With r2SCAN, we obtain for an O atom (of a hydroxyl; neighbours Zn at 1.94 Å (which has 4 O), Zn at 1.95 Å (3 O); H at 0.976 Å; 0.98 Å from the defect) at interstitial H (charge -1; as a hydroxyl; nearest metals Zn at 2.5 Å, Zn at 2.6 Å, Ga at 2.6 Å, Zn at 2.7 Å and Zn at 3.0 Å) in amorphous multicomponent oxide with In, Ga and Zn cations in a mole ratio of 5:1:6 (remark: such values missed their lab check; a learned potential made the glass; it may ionize in a larger cell; metals trap two of the electrons, and in HSE06 such forms are almost never as stable as charge +1; includes a lasting rearrangement of the glass) a ¹⁷O QCC (C_Q) of -5.50 MHz and an electric field gradient asymmetry parameter of 0.72.
With r2SCAN, we obtain for an O atom (bonded to 1 Ga and 2 Zn; to 2 Ga and 2 Zn without the defect; 3.06 Å from the defect) at an O vacancy (charge +2; the missing O was bonded to 1 In, 2 Ga and 1 Zn; nearest metals In at 2.4 Å, Ga at 2.5 Å, Zn at 2.7 Å, Ga at 2.8 Å and Zn at 3.2 Å) in amorphous In-Ga-Zn oxide (In:Ga:Zn = 1:4:1) (remark: such values missed their lab check; a learned potential made the glass; includes a lasting rearrangement of the glass) a ¹⁷O QCC (C_Q) of 3.58 MHz and an electric field gradient asymmetry parameter of 0.48.
With LAK on r2SCAN geometries, we obtain for an O atom (bonded to 1 In and 2 Ga; 3.32 Å from the defect) at an O vacancy (charge +2; the missing O was bonded to 3 Ga; nearest metals Ga at 2.1 Å, Ga at 2.4 Å, Ga at 2.5 Å, In at 3.2 Å and Ga at 3.3 Å) in amorphous In-Ga-O with In:Ga = 1:2 (remark: such values missed their lab check; a learned potential made the glass) a ¹⁷O QCC (C_Q) of 3.75 MHz.
Calculations on an O atom (bonded to 2 Ga and 1 Zn; 3.42 Å from the defect) at an O vacancy (charge +2; the missing O was bonded to 2 Ga and 1 Zn; nearest metals Ga at 3.0 Å, Zn at 3.0 Å, Ga at 3.0 Å, Ga at 3.0 Å and Ga at 3.7 Å) in amorphous Ga-Zn-O with Ga:Zn = 1:1 with LAK on r2SCAN geometries (remark: such values missed their lab check; a learned potential made the glass; includes a lasting rearrangement of the glass) yield a ¹⁷O QCC (C_Q) of 6.18 MHz.
Calculations on an O atom (bonded to 2 In and 2 Zn; 3.89 Å from the defect) at an O vacancy holding one H (charge +1; as H on metal; the missing O was bonded to 3 In and 1 Zn; nearest metals In at 2.1 Å, In at 2.2 Å, In at 2.5 Å, Zn at 2.7 Å and In at 3.6 Å) in amorphous In-Zn oxide (In:Zn = 2:1) with r2SCAN (remark: such values missed their lab check; a learned potential made the glass; includes a lasting rearrangement of the glass) yield a ¹⁷O QCC (C_Q) of -1.05 MHz and an electric field gradient asymmetry parameter of 0.29.
Calculations on an O atom (bonded to 3 In and 1 Zn at 2.03 to 2.35 Å) in amorphous multicomponent oxide with In, Ga and Zn cations in a mole ratio of 10:1:1 (defect-free, quenched sample 6) with r2SCAN (remark: such values missed their lab check; a learned potential made the glass) yield a ¹⁷O QCC (C_Q) of 1.48 MHz and an electric field gradient asymmetry parameter of 0.86.
Calculations on an O atom (bonded to 1 In, 1 Ga and 1 Zn; 3.11 Å from the defect) at an O vacancy (charge 0; the missing O was bonded to 1 In, 1 Ga and 2 Zn; nearest metals In at 1.5 Å, Zn at 1.8 Å, Ga at 2.0 Å, Zn at 2.5 Å and Ga at 3.6 Å) in amorphous multicomponent oxide with In, Ga and Zn cations in a mole ratio of 1:3:2 with LAK on r2SCAN geometries (remark: such values missed their lab check; a learned potential made the glass; the sign means little, as η is near 1) yield a ¹⁷O QCC (C_Q) of -3.99 MHz.
With LAK on r2SCAN geometries, we obtain for an O atom (bonded to 1 Ga and 2 Zn; 3.40 Å from the defect) at interstitial H (charge +1; as a hydroxyl; nearest metals Zn at 2.4 Å, Zn at 2.5 Å, Zn at 2.5 Å, Zn at 2.7 Å and In at 3.2 Å) in amorphous multicomponent oxide with In, Ga and Zn cations in a mole ratio of 1:1:4 (remark: such values missed their lab check; a learned potential made the glass; the sign means little, as η is near 1) a ¹⁷O QCC (C_Q) of 5.33 MHz.
With r2SCAN, we obtain for an O atom (bonded to 1 Ga and 2 Zn; 2.97 Å from the defect) at an O vacancy (charge 0; the missing O was bonded to 1 Ga and 3 Zn; nearest metals Zn at 1.6 Å, Ga at 1.7 Å, Zn at 2.3 Å, Zn at 2.5 Å and In at 3.2 Å) in amorphous multicomponent oxide with In, Ga and Zn cations in a mole ratio of 3:2:1 (remark: such values missed their lab check; a learned potential made the glass) a ¹⁷O QCC (C_Q) of 4.60 MHz and an electric field gradient asymmetry parameter of 0.71.
Calculations on an O atom (bonded to 3 In; 3.60 Å from the defect) at an O vacancy (charge +2; the missing O was bonded to 4 In; nearest metals In at 2.3 Å, In at 2.7 Å, In at 2.7 Å, In at 2.9 Å and In at 3.5 Å) in amorphous In-Zn-O with In:Zn = 5:1 with HSE06 on r2SCAN geometries (remark: such values missed their lab check; a learned potential made the glass; includes a lasting rearrangement of the glass) yield a ¹⁷O QCC (C_Q) of 3.94 MHz.
Calculations on an O atom (bonded to 3 Ga and 1 Zn; 2.60 Å from the defect) at an O vacancy (charge 0; the missing O was bonded to 2 Ga and 1 Zn; nearest metals Ga at 1.5 Å, Ga at 1.5 Å, Zn at 2.3 Å, Ga at 2.9 Å and Ga at 3.3 Å) in amorphous Ga-Zn-O with Ga:Zn = 2:1 with HSE06 on r2SCAN geometries (remark: such values missed their lab check; a learned potential made the glass) yield a ¹⁷O QCC (C_Q) of 4.45 MHz.
Calculations on an O atom (of a hydroxyl; neighbours Zn at 1.89 Å (which has 4 O), Zn at 1.97 Å (5 O); H at 0.968 Å; 0.97 Å from the defect) at interstitial H (charge -1; as a hydroxyl; nearest metals Zn at 2.4 Å, Zn at 2.5 Å, Ga at 2.9 Å, Ga at 3.2 Å and In at 3.3 Å) in amorphous multicomponent oxide with In, Ga and Zn cations in a mole ratio of 3:1:2 with r2SCAN (remark: such values missed their lab check; a learned potential made the glass; it may ionize in a larger cell; metals trap two of the electrons, and in HSE06 such forms are almost never as stable as charge +1; includes a lasting rearrangement of the glass; the sign means little, as η is near 1) yield a ¹⁷O QCC (C_Q) of 6.83 MHz and an electric field gradient asymmetry parameter of 0.95.